Computed values

formula	symmetry	theory	remark	calculated band gap [eV]
CsNd(SeO₃)₂	C2/c, #15	HSE06 hybrid DFT	4f levels left out	5.44
CaCrP2O7	P-1	HSE06 hybrid DFT	-	4.12